First-principles data

Task: estimate the DFT-PBEsol result for a Na substitutional on In in CrVO4-type InO$_{4}$V (site fraction 1/6).
Answer: substitution energy E$_{sub}$ 4.1 eV

Q: What does SG4 give for the cadmium oxide CdO (Fm$\bar{3}$m)?
A: The electronic density of states near the Fermi level (within about 0.4 eV) is 0.287 states/eV per atom.

Q: What does DFT-HSE06 give for the (110) surface of CdSnBi2 (I-42d) (9.5 Å film)?
A: The calculated E$_{g}$ (direct) is 0.616 eV.

Task: estimate the AM05 result for the (100) surface plane of Fe-Pd-Ni compound Fe$_{4}$Pd$_{4}$Ni$_{5}$ (I4/m) (9.4 Å slab).
Answer: magnetic moment 1.3 μB per atom

Task: estimate the DFT-HSE06 result for a Hf substitutional on Ti in Ti-Ni compound TiNi$_{7}$ (Fm$\bar{3}$m) (site fraction 1/4).
Answer: maximum atom-resolved spin moment 1.263 μ_B

Q: What does DFT-PBEsol give for the (100) surface plane of Ta-Rh compound TaRh$_{2}$ (Cmmm) (3.9 Å slab)?
A: The electronic density of states near the Fermi level (within about 0.2 eV) is 0.843 states/eV per atom.

Task: estimate the DFT-PBEsol result for Ga substituting for Si in YRe4Si2 (P42/mnm) (1 in 8).
Answer: electronic density of states near the Fermi level (within about 0.4 eV) 0.479 states/eV per atom

Task: estimate the DFT-PBEsol result for the Ca-Y-Rh-Sn compound CaYRh$_{4}$Sn$_{2}$ (P$\bar{6}$m2) (remark: without LO-TO splitting).
Answer: highest phonon wavenumber at q = 0 (without LO–TO splitting) 210 cm⁻¹

Q: What does DFT-HSE06 give for GeNNiSr (P4/nmm)?
A: The calculated electronic band gap is 0.0 eV.

Task: estimate the DFT-r2SCAN result for the (100) surface plane of Ti-Cu compound TiCu$_{2}$ (Cmcm) (15.7 Å slab).
Answer: electronic density of states near the Fermi level (within about 0.4 eV) 0.824 states/eV per atom

Q: What does DFT-r2SCAN give for the Ca-Y-Au-Ag compound CaYAuAg (F$\bar{4}$3m)?
A: The electronic density of states near the Fermi level (within about 0.2 eV) is 0.655 states/eV per atom and the average v$_{F}$ is 6.084 10⁵ m/s.

Q: What does DFT-r2SCAN give for C$_{3}$Hf$_{4}$N(110) surface (P4/mmm) (6.9 Å slab) (remark: doubtful)?
A: The E$_{vac}$ − E$_{F}$ is 3.2 eV.

Task: estimate the DFT-HSE06 result for a Sn substitutional on Ge in titanium germanide Ti$_{2}$Ge (I4/mmm) (site fraction 1/10).
Answer: electronic density of states near the Fermi level (within about 0.4 eV) 0.731 states/eV per atom

Q: What does DFT-PBEsol give for a Zr substitutional on Ca in Ca-Rh-In compound Ca$_{2}$RhIn$_{3}$ (R$\bar{3}$m) (site fraction 1/8) (remark: doubtful)?
A: The substitution energy E$_{sub}$ is 0.8 eV.

Q: What does DFT-HSE06 give for the hafnium tungsten carbide Hf$_{3}$WC$_{4}$ (C2/m)?
A: The electronic density of states near the Fermi level (within about 0.4 eV) is 0.158 states/eV per atom.

Q: What does DFT-PBEsol give for the (100) surface of HfWO4 (P4/nmm) (3.5 Å film) (remark: doubtful: the cells may differ in a second way, such as a distortion that only some of them made, so their differences needn't come from the stated change)?
A: The calculated electronic band gap is 0.2 eV.

Q: What does DFT-r2SCAN give for the (100) surface plane of niobium arsenide NbAs$_{2}$ (C2/m) (12.2 Å slab)?
A: The surface formation energy is 1.5 J/m^2.

Q: What does DFT-r2SCAN give for the cadmium tin oxide CdSnO$_{3}$ (P2$_{1}$/m) (remark: doubtful)?
A: The harmonic mean of the directional hole effective masses is 1.010 mₑ.

Q: What does DFT-HSE06 give for a neutral vacant P site (5-fold site) in calcium scandium rhodium phosphide Ca$_{2}$ScRh$_{7}$P$_{3}$ (I$\bar{4}$m2) (periodic cell with 26 atoms)?
A: The electronic density of states near the Fermi level (within about 0.4 eV) is 0.444 states/eV per atom.

Q: What does DFT-r2SCAN give for the (10$\bar{1}$1) surface plane of Ir-Zn compound Ir$_{3}$Zn$_{2}$ (R$\bar{3}$m) (7.1 Å slab)?
A: The E$_{vac}$ − E$_{F}$ is 4.9 eV.

Task: estimate the DFT-r2SCAN result for the magnesium copper phosphide MgCuP (P4/nmm).
Answer: cell volume per atom 15 Å3/atom

Task: estimate the SevenNet-0 (machine-learned potential) result for the (110) surface plane of Ag-Cu-Al compound AgCuAl$_{3}$ (I4mm) (7.9 Å slab).
Answer: surface formation energy 0.7 J/m^2

Task: estimate the MGGAC result for the (110) surface plane of Ta-Mn-Fe compound Ta$_{2}$MnFe (P4/mmm) (8.6 Å slab).
Answer: magnetic moment 0.6 μB per atom

Task: estimate the DFT-r2SCAN result for a S substitutional on As (site 2 of 2) in ordered InAs$_{0.75}$Sb$_{0.25}$ (P$\bar{4}$m2) (site fraction 1/12).
Answer: calculated energy of the lowest unoccupied state relative to the highest occupied state 0.000 eV

Q: What does HISS give for a neutral vacant Pd site (site 3 of 3) in Y-Pd-Ga-Sn compound Y$_{2}$Pd$_{4}$GaSn$_{3}$ (P$\bar{4}$m2) (periodic cell with 30 atoms)?
A: The electronic density of states near the Fermi level (within about 0.4 eV) is 0.412 states/eV per atom.

Task: estimate the DFT-HSE06 result for the (100) surface plane of barium strontium magnesium arsenide BaSrMgAs$_{2}$ (Cmc2$_{1}$) (9.0 Å slab).
Answer: mean nearest-neighbor separation 2.815 Å, extent of the slab's atomic coordinates along the surface normal 6.973 Å and minimum nearest-neighbour distance 2.566 Å

Task: estimate the DFT (LDA) result for the (11$\bar{2}$0) surface plane of Sc-Zr compound Sc$_{3}$Zr (P$\bar{6}$m2) (8.1 Å slab).
Answer: E$_{vac}$ − E$_{F}$ 3.2 eV

Q: What does DFT-r2SCAN give for the (10$\bar{1}$0) surface plane of Zr-V-Ga compound Zr$_{6}$VGa$_{2}$ (P$\bar{6}$2m) (13.0 Å slab)?
A: The surface formation energy is 1.8 J/m^2.

Q: What does EAM (force field) give for Ag5Cu (P-3m1)?
A: The second-order elastic constant C$_{44}$ is 28.22 GPa, the isotropic Poisson ratio (VRH) is 0.363, the polycrystalline longitudinal elastic wave velocity v$_{l}$ is 3.885 km s⁻¹, the aggregate shear-wave velocity V$_{S}$ is 1.802 km s⁻¹ and the elastic-constant Debye temperature T$_{D}$ is 237.8 K.

Q: What does DFT-r2SCAN give for the (10$\bar{1}$0) surface plane of lanthanum aluminum telluride La$_{6}$AlTe$_{2}$ (P$\bar{6}$2m) (14.9 Å slab)?
A: The surface formation energy is 0.6 J/m^2.

Q: What does HISS give for the (100) surface plane of nickel hafnium germanide Ni$_{2}$HfGe$_{2}$ (I4/mmm) (3.8 Å slab)?
A: The electronic density of states near the Fermi level (within about 0.2 eV) is 0.398 states/eV per atom.

Q: What does r2SCAN+D3(BJ) give for a La substitutional on Ti in ramsdellite-type O$_{2}$Ti (site fraction 1/8)?
A: The net μ$_{spin}$ per cell is 1 μ_B and the maximum atom-resolved spin moment is 0.444 μ_B.